According to DFT-r2SCAN, an In atom (bonded to 5 O; 3.94 Å from the defect) at interstitial H (charge +1; as a hydroxyl; nearest metals Zn at 2.4 Å, Ga at 2.5 Å, Ga at 2.6 Å, In at 2.8 Å and In at 3.0 Å) in InGaZnO₄ (amorphous, low density, 4.75 g/cm³) (remark: such values missed their lab check, which had only other elements; a learned potential made the glass; includes a lasting rearrangement of the glass) has a ¹¹⁵In nuclear quadrupole coupling constant (C_Q) of -147 MHz and an EFG asymmetry parameter η of 0.17.

At the HSE06 on r2SCAN geometries level, an In atom (neighbours O at 2.12, 2.19, 2.21, 2.24 and 2.30 Å; H at 1.83 Å; nearest metal Ga at 3.14 Å; 1.83 Å from the defect) at interstitial H (charge -1; as H on metal; nearest metals In at 1.8 Å, In at 2.1 Å, Zn at 2.5 Å, Ga at 2.5 Å and Zn at 3.2 Å) in In-Ga-Zn oxide (amorphous, 4:2:3 metal atomic ratio) (remark: such values missed their lab check, which had only other elements; a learned potential made the glass; usually not the lowest form at this charge) shows a ¹¹⁵In nuclear quadrupole coupling constant (C_Q) of -185 MHz and an EFG asymmetry parameter η of 0.83.

According to LAK on r2SCAN geometries, an In atom (bonded to 6 O at 2.09 to 2.39 Å) in indium gallium oxide (amorphous, 1 In per 1 Ga) (sample 3, generated by quenching, no defect introduced) (remark: such values missed their lab check, which had only other elements; a learned potential made the glass) has a ¹¹⁵In nuclear quadrupole coupling constant (C_Q) of -156 MHz.

According to LAK on r2SCAN geometries, an In atom (bonded to 6 O; 2.60 Å from the defect) at interstitial H (charge +1; as a hydroxyl; nearest metals In at 2.6 Å, Ga at 2.6 Å, In at 2.7 Å, Ga at 2.7 Å and Ga at 3.0 Å) in In-Ga-Zn oxide (amorphous, 2:2:1 metal atomic ratio) (remark: such values missed their lab check, which had only other elements; a learned potential made the glass) has a ¹¹⁵In nuclear quadrupole coupling constant (C_Q) of 333 MHz.

According to LAK on r2SCAN geometries, an In atom (bonded to 6 O at 2.09 to 2.40 Å) in amorphous In-Ga-Zn oxide (In:Ga:Zn = 4:1:1) (defect-free, quenched sample 4) (remark: such values missed their lab check, which had only other elements; a learned potential made the glass) has a ¹¹⁵In nuclear quadrupole coupling constant (C_Q) of -211 MHz.

At the HSE06 on r2SCAN geometries level, an In atom (bonded to 6 O; 3.98 Å from the defect) at an O vacancy holding one H (charge +1; as H on metal; the missing O was bonded to 1 In and 3 Zn; nearest metals In at 2.0 Å, Zn at 2.1 Å, Zn at 2.2 Å, Zn at 2.7 Å and Zn at 3.2 Å) in In-Ga-Zn oxide (amorphous, 3:1:1 metal atomic ratio) (remark: such values missed their lab check, which had only other elements; a learned potential made the glass) shows a ¹¹⁵In nuclear quadrupole coupling constant (C_Q) of 244 MHz.

According to r2SCAN with semicore states, an In atom (bonded to 6 O at 2.09 to 2.27 Å) in In-Ga-Zn oxide (amorphous, 2:1:1 metal atomic ratio) (sample 7, generated by quenching, no defect introduced) (remark: such values missed their lab check, which had only other elements; a learned potential made the glass) has a ¹¹⁵In nuclear quadrupole coupling constant (C_Q) of -122 MHz.

According to LAK on r2SCAN geometries, an In atom (with a share of the trapped electrons; neighbours O at 2.05, 2.14, 2.15 and 2.37 Å; nearest metal In at 2.82 Å; 5.1 Å from the defect) at interstitial H (charge -1; as a hydroxyl; nearest metals Zn at 2.3 Å, In at 2.4 Å, In at 2.7 Å, In at 2.8 Å and In at 3.0 Å) in amorphous In-Ga-Zn oxide (In:Ga:Zn = 3:1:2) (remark: such values missed their lab check, which had only other elements; a learned potential made the glass; metals trap two of the electrons, and in HSE06 such forms are almost never as stable as charge +1; includes a lasting rearrangement of the glass) has a ¹¹⁵In nuclear quadrupole coupling constant (C_Q) of -357 MHz and an EFG asymmetry parameter η of 0.20.